Computed values

1. gaseous trimethoxy(methyl)silane (SiMe(OMe)3), C atom (bonded to 3 H and Si), isolated molecule: r2SCAN+rVV10 bond length C-H 1.09 Å, bond length C-Si 1.85 Å
2. dried a-SiO2 with strained, exposed Si atoms and 1.4 free OH groups per nm², C atom (in C2H3O2; bonded to 3 H and C) of reacted acetic acid (split into C2H3O2 (on Si) and H (on O)), coverage 0.69 per nm²: r2SCAN+rVV10 (remark: one small patch, and a learned potential made the glass; the surface is metastable, as it has a lower form; other products may be lower) bond length C-H 1.09 Å, bond length C-C 1.49 Å, height above the adsorbate-free surface's top heavy atom 2.4 Å
3. distorted cubic TaN(100) without adsorbates, C atom (bonded to 3 H and C) of intact adsorbed EtSH, coverage 0.65 per nm²: r2SCAN+rVV10 (remark: the thin slab distorts; the surface is metastable, as it has a lower form) bond length C-H 1.09 Å, bond length C-C 1.51 Å, height above the adsorbate-free surface's top heavy atom 4.1 Å
4. pristine RuAl(110), C atom (bonded to 3 H and C; 4.0 Å above the adsorbate-free surface's top heavy atom) of intact adsorbed Si(OEt)4, coverage 1.00 per nm²: r2SCAN+rVV10 (remark: at best metastable, as a reacted form is lower) bond length C-H 1.09 Å, bond length C-C 1.51 Å
5. adsorbate-free Ru (0001) facet, C atom (in C2H5N; bonded to 2 H and N, and to Ru of the surface) of the adsorbed product of the step NMe2* → MeN=CH2* + H* (earlier: NMe2 is adsorbed alone), coverage 0.99 per nm²: r2SCAN+rVV10 (remark: the product may have lower forms) bond length C-H 1.10 Å, bond length C-N 1.44 Å, bond length C-Ru (to the surface) 2.12 Å, height above the adsorbate-free surface's top heavy atom 2.0 Å
6. diamond cubic silicon (Fd-3m), C(Si)–H(i) center, charge +1, C3v symmetry: HSE06 at r2SCAN's lattice bond length C-H (at the defect, 64-site cell) 1.111 Å
7. Al2O3 (amorphous, 7.2 surface OH per nm²), C atom (bonded to 2 H and O) of intact adsorbed HCHO, coverage 0.90 per nm²: r2SCAN+rVV10 (remark: one small patch, and a learned potential made the glass; the surface is metastable, as it has a lower form; at best metastable, as a reacted form is lower) bond length C-H 1.10 Å, bond length C-O 1.22 Å, height above the adsorbate-free surface's top heavy atom 0.8 Å
8. adsorbate-free W (110) facet, C atom (bonded to H and 2 C, and to W of the surface; C-C 1.43 to 1.47 Å, C-surface W 2.20 Å; one of 3 alike) of intact adsorbed benzene, coverage 0.88 per nm²: r2SCAN+rVV10 bond length C-H 1.08 Å, height above the adsorbate-free surface's top heavy atom 2.2 Å